{"compound": "In3As2Sb", "space_group": "I-4m2", "method": "DFT (LDA)", "average volume per atom [Å^3/atom]": 29.6}
{"compound": "ordered Sn1.5Ge0.5SiN4", "space_group": "Pm", "system": "(100) plane strained biaxially by +2%", "method": "DFT (LDA)", "electron effective mass [m_e]": 0.24}